MgCu2S2 (R-3m), on the lattice of MgCu2Se2 / revTPSS / calculated min. direct gap: 0.271 eV
Zn$_{2}$MgS$_{2}$Se (#156), (0001) plane strained biaxially by +0.5% / DFT-PBEsol / calculated min. direct gap: 1.722 eV
Ba4RhAsBrCl (P2/m), +2% uniaxial strain along [010], other dimensions held / DFT-PBEsol / calculated min. direct gap: 0.997 eV
AlIn$_{4}$P$_{4}$As (#44) / TASK / calculated min. direct gap: 1.938 eV
KRbO$_{2}$ (#15) / hybrid DFT (HSE06) / calculated min. direct gap: 3.725 eV
Si4C3Ge (I-42m) / SCAN0 / calculated min. direct gap: 1.654 eV
RhCdTlBr$_{6}$ (#149), keeping the TlCdRhCl$_{6}$ lattice / hybrid DFT (HSE06) / calculated min. direct gap: 2.599 eV
In$_{3}$B$_{2}$P$_{3}$As$_{2}$ (#44) / r2SCAN+rVV10 / calculated min. direct gap: 0.230 eV
Zn$_{3}$Mg$_{2}$Se$_{4}$Te (#44) / DFT-PBEsol / calculated min. direct gap: 1.242 eV
Nb$_{2}$CaO$_{6}$ (#12), biaxially strained by +1% in the (001) plane, cell otherwise fixed / HSEsol / calculated min. direct gap: 5.296 eV / total energy per atom referenced to zero strain: 2.549 meV/atom / avg. in-plane stress (+ = tension): 2.983 GPa
tetrarooseveltite (BiAsO$_{4}$) / evGW@r2SCAN / calculated min. direct gap: 5.368 eV
BiLiOSe (#129), (001) plane strained biaxially by -1.5% / hybrid DFT (HSE06) / calculated min. direct gap: 2.300 eV